Computed values

DFT (r2SCAN) run on CoAs2 in P21/c, (001) surface, ending in As over As and Co, from the bulk band edges finished: E_vac − E_CBM = 4.79 eV
hybrid DFT (HSE06) run on cubic spinel zinc thioaluminate, (311) facet, terminated by a half-occupied layer of Al over 3 S, from the bulk band edges finished: E_vac − E_CBM = 3.79 eV
hybrid DFT (HSE06) run on monoclinic Ca2Ti3O8 in No. 12, (100) facet, terminated by Ca over 4 O, from the bulk band edges finished: E_vac − E_CBM = 0.08 eV
hybrid DFT (HSE06) run on wurtzite copper(I) iodide, (21-30) facet, terminated by CuI over CuI, from the bulk band edges finished: E_vac − E_CBM = 3.01 eV; vs experimental value: CuI (F-43m): electron affinity 3 eV